Simulation summary

compound & system & functional & remark & isotropic component of the ⁹¹Zr hyperfine tensor [MHz] \\
\hline
m-zirconium(IV) oxide & S$_{O}$, charge -1, spin 1/2, on the O site with 3 Zr at a mean 2.09 Å, about C1 symmetry, nucleus: Zr with 7 O at 2.06 to 2.30 Å, 5.63 Å from the atom with the most spin & r2SCAN on HSE06 geometries & hardly checked against measurements for such a metal; much of the isotropic part may be the PAW potential's error; the isotropic part is numerically unsure by about 3 MHz; the orbital term is left out, and may be large; the isotropic part lacks core polarization; in a test radical the isotropic part was over 25% off the all-electron value & -4.44 \\